[HSE06] Zn2Be2MgS5 (R3m), -2% isotropic strain within the (10-10) plane: calculated band gap = 3.78 eV
[rev-vdW-DF2] In2STe2 (R-3m): enthalpy of formation = -0.30 eV/atom
[r2SCAN] Mo5NbN3 (P3m1): volume per atom = 12.2 Å³/atom
[PBEsol] RuTi2 (P-3m1): incompressibility = 181 GPa
[PBEsol+SOC] SnNi4Sb (P4mm): density of states within about 0.2 eV of the Fermi energy = 0.698 states/eV per atom
[HSE06] ZnPdZrMg (F-43m): calculated band gap = 0.00 eV
[SevenNet-l3i5 (machine-learned potential)] B2 cobalt monosilicide, +1.6% uniaxial deformation along [001], cell otherwise fixed: strain energy per atom = 1.372 meV/atom, tension-positive uniaxial stress = 2.495 GPa
[PET-OMat-S (machine-learned potential)] AuSmGe (Cmc21): volume per atom = 22.2 Å³/atom